Sr₂NdRuO₆ in C2/m
functional: DFT-HSE06
remark: 4f levels left out
calculated energy band gap: 2.46 eV

BaCdS₂ in Pnma
functional: r2SCAN, harmonic
lowest zone-center optical phonon frequency from r2SCAN (imaginary modes shown as negative): 20 cm-1
highest optical phonon frequency at the Gamma point calculated with r2SCAN without LO/TO splitting: 327 cm-1
min. cell-doubling phonon freq. (r2SCAN, imaginary as negative): 14 cm-1
max. imag. phonon freq. (r2SCAN, listed as negative, 0 if none): 0 cm-1
r²SCAN maximum phonon frequency ω_max: 329 cm-1
mode-averaged phonon frequency ω_avg from the r2SCAN meta-GGA: 146 cm-1

CePd₂Si₂ in I4/mmm
functional: DFT-r2SCAN
shear modulus: 60 GPa
elastic modulus (E): 155 GPa

Ta₁₁V₄ in P4₂/mnm, fluorine interstitial
functional: DFT-r2SCAN
F binding energy (one added atom): 1.86 eV
V(host + one F atom) − V(host): 9.0 Å³
net cell magnetic moment change ΔM for one added F atom: 0.00 μ_B

K2Lu(CO3)(PO4) in P21/m
functional: DFT-r2SCAN
magnetic moment: 0.00 Bohr magnetons per atom

cubic perovskite SrTiO₃, aluminum interstitial
functional: the study of a defect (r2SCAN, against HSE06's band edges)
E_form (mid-gap Fermi level, growth conditions favoring the defect): -0.55 eV
midgap interstitial formation energy E_form relative to the elemental phase: -1.11 eV

Ag₂GeS₃ in Cmc2₁
functional: DD-r2SCANH with spin-orbit coupling
minimum direct energy gap less the fundamental gap with the dielectric-dependent hybrid DD-r²SCANH: 0.16 eV

SbTe2 in P-3m1, (01-11) surface
functional: rev-vdW-DF2
work function φ: 4.64 eV